| Compound | Space group | System | Method | Remark | Result |
|---|---|---|---|---|---|
| copper cadmium gallium sulfide CuCd₂GaS₄ | I4̄2m, No. 121 | -3.6% (100) biaxial strain, out-of-plane dimension fixed | PET-MAD-S 1.6 (machine-learned potential) | - | strain energy 28.33 meV per atom; average in-plane stress (tensile positive) -6.233 GPa |
| cadmium iodide CdI₂ | - | 2D slab, under an in-plane biaxial strain of +0.75% | PET-OMat-S (machine-learned potential) | - | strain energy 0.576 meV per atom; mean in-plane 2D stress (positive = tensile) 0.224 N/m |
| ilmenite-type LiNbO3 | R-3 | -2.4% biaxial strain in the (0001) plane | PBEsol | - | strain energy 13.10 meV per atom; average in-plane stress (tensile positive) -8.165 GPa |
| B1 InN | - | (001)-plane biaxial strain: +0.8% | PW91 | - | strain energy 1.301 meV per atom; average in-plane stress (tensile positive) 1.965 GPa |
| cerium yttrium cobalt boride CeYCo₆B₄ | P6/mmm, No. 191 | (0001)-plane biaxial strain: -1.5% | PBEsol | doubtful | strain energy 5.612 meV per atom |
| indium gallium aluminum antimonide InGa₃AlSb₅ | R3m, No. 160 | (0001)-plane biaxial strain: +2% | PET-OMAD-S+D3(BJ) (machine-learned potential) | - | strain energy 7.305 meV per atom; average in-plane stress (tensile positive) 1.997 GPa |
| Ga₂AlAs₂Sb | P3m1, No. 156 | under uniaxial strain of +1% in the [112̄0] direction | PET-OMat-S (machine-learned potential) | - | strain energy 0.620 meV per atom; axial stress under uniaxial loading (tensile positive) 0.805 GPa |
| ordered Sc₀.₆Al₀.₄N | R3̄m, No. 166 | under uniaxial strain of -0.75% in the [112̄0] direction | PET-OMat-S (machine-learned potential) | - | strain energy 0.609 meV per atom; axial stress under uniaxial loading (tensile positive) -2.590 GPa |
| barium calcium titanium oxide BaCaTi₂O₆ | P4/mmm, No. 123 | under uniaxial strain of +0.75% in the [100] direction | MACE-MPA-0 (machine-learned potential) | - | strain energy 0.494 meV per atom; axial stress under uniaxial loading (tensile positive) 1.678 GPa |
| BaZnCO₃F₂ | P6₃/m, No. 176 | +3% (101̄0) biaxial strain, out-of-plane dimension fixed | PET-OMat-S (machine-learned potential) | - | strain energy 7.970 meV per atom; average in-plane stress (tensile positive) 2.929 GPa |
| hexagonal close-packed Os | - | (112̄0)-plane biaxial strain: +1% | SevenNet-l3i5 (machine-learned potential) | - | strain energy 4.750 meV per atom; average in-plane stress (tensile positive) 5.305 GPa |
| CuInSe2 | P-4m2 | -1% biaxial strain in the (001) plane | PBEsol+D3 | - | strain energy 0.885 meV per atom; average in-plane stress (tensile positive) -0.549 GPa |
| ilmenite-type ZnSnO3 | R-3 | +1% biaxial strain in the (0001) plane | PET-OMat-S (machine-learned potential) | - | strain energy 2.272 meV per atom; average in-plane stress (tensile positive) 3.122 GPa |
| In4Se3S | - | sheet, +0.8% biaxial strain in its plane | r²SCAN | - | strain energy 0.985 meV per atom; mean in-plane 2D stress (positive = tensile) 0.605 N/m |
| ordered Cd₀.₅Zn₀.₅O | P3m1, No. 156 | (0001)-plane biaxial strain: -2.4% | PBE | - | strain energy 8.252 meV per atom; average in-plane stress (tensile positive) -3.810 GPa |
| ordered AlP₀.₅As₀.₅ | R3m, No. 160 | under uniaxial strain of -1.5% in the [11̄00] direction | PBE+D4 | - | strain energy 1.804 meV per atom; axial stress under uniaxial loading (tensile positive) -1.780 GPa |
| willemite-II Si₃N₄ | - | under uniaxial strain of +3% in the [001] direction | PBE | - | strain energy 6.546 meV per atom; axial stress under uniaxial loading (tensile positive) 7.272 GPa |
| rubidium potassium titanium chloride RbKTiCl₆ | F4̄3m, No. 216 | under uniaxial strain of -0.5% in the [001] direction | PET-OMAD-S (machine-learned potential) | - | strain energy 0.027 meV per atom; axial stress under uniaxial loading (tensile positive) -0.068 GPa |
| wurtzite BeO | P6₃mc, No. 186 | (0001)-plane biaxial strain: +3.6% | SevenNet-l3i5+D3(BJ) (machine-learned potential) | - | strain energy 25.77 meV per atom; average in-plane stress (tensile positive) 15.70 GPa |
| titanium niobium carbide TiNbC₂ | P4/mmm, No. 123 | +4.5% (001) biaxial strain, out-of-plane dimension fixed | SevenNet-l3i5 (machine-learned potential) | - | strain energy 88.47 meV per atom; average in-plane stress (tensile positive) 25.89 GPa |
| cubic perovskite LaAlO₃ | - | under uniaxial strain of +3% in the [110] direction | MACE-MPA-0 (machine-learned potential) | - | strain energy 9.437 meV per atom; axial stress under uniaxial loading (tensile positive) 8.948 GPa |
| ordered Sn₀.₂₅Si₀.₂₅Ge₀.₅ | Cm, No. 8 | under uniaxial strain of +2% in the [100] direction | LDA | - | strain energy 3.409 meV per atom; axial stress under uniaxial loading (tensile positive) 2.325 GPa |
| MoSTe | - | sheet, +3% biaxial strain in its plane | Stillinger-Weber (force field) | - | strain energy 16.73 meV per atom; mean in-plane 2D stress (positive = tensile) 2.535 N/m |
| sodium iron manganese oxide NaFeMnO₄ | Imma, No. 74 | under uniaxial strain of -0.75% in the [001] direction | PET-OMat-S (machine-learned potential) | - | strain energy 0.184 meV per atom; axial stress under uniaxial loading (tensile positive) -0.650 GPa |
| Cu₄CoNiSn₂ intermetallic | Amm2, No. 38 | under uniaxial strain of -2.4% in the [001] direction | SevenNet-l3i5 (machine-learned potential) | - | strain energy 2.626 meV per atom; axial stress under uniaxial loading (tensile positive) -2.596 GPa |
| LiAuF6 | R-3 | -0.8% biaxial strain in the (0001) plane | LDA | - | strain energy 0.348 meV per atom; average in-plane stress (tensile positive) -0.667 GPa |
| Ti4AlN3 | P63/mmc | +1.2% uniaxial strain along [11-20] | GFN1-xTB (tight binding) | - | strain energy 1.145 meV per atom; axial stress under uniaxial loading (tensile positive) 2.921 GPa |
| HfTiO4 | I-4m2 | +1.5% shear strain between [110] and [001] | PBE | doubtful: the cells may differ in a second way, such as a distortion that only some of them made, so their differences needn't come from the stated change | strain energy -1.204 meV per atom; shear stress 0.842 GPa |
| TiSiO₄ | Cmmm, No. 65 | (001)-plane biaxial strain: -2% | PBE | - | strain energy 10.57 meV per atom; average in-plane stress (tensile positive) -9.092 GPa |
| BiSbS₃ | - | 2D slab, under an in-plane biaxial strain of +1.6% | PBEsol | - | strain energy 2.240 meV per atom; mean in-plane 2D stress (positive = tensile) 0.966 N/m |
| Bi4Se3Te3 | Pm | +0.5% biaxial strain in the (001) plane | PBE+D3(BJ) | - | strain energy 0.296 meV per atom; average in-plane stress (tensile positive) 0.312 GPa |
| GeO₂ | C222₁, No. 20 | (001)-plane biaxial strain: -1% | PET-MAD-S 1.6 (machine-learned potential) | - | strain energy 0.720 meV per atom; average in-plane stress (tensile positive) -0.707 GPa |